According to r2SCAN+rVV10, AlAsO4 (space group P3121) has a shear modulus of 27 GPa and a Young's modulus of 65 GPa.

At the DFT-r2SCAN level, a copper interstitial defect in Na<sub>2</sub>BiNbO<sub>6</sub> (space group R-3) shows a binding energy of one added Cu atom of -0.72 eV, a volume that one added Cu atom takes up of 18.7 Å³ and a change of the cell's net moment with one Cu atom added of 1 μB.

According to DFT-r2SCAN, Mo<sub>2</sub>SiC (space group P6<sub>3</sub>/mmc) has a density of 7.53 g/cm³, an energy above competing phases of 201 meV/atom, a cohesive energy of 5.98 eV/atom and a states at Fermi level of 0.55 per eV per atom.

At the DFT-r2SCAN level, a neutral vacant oxygen site in SrLaGaTiO<sub>6</sub> (space group R3) (O-rich) shows a formation energy of 5.68 eV.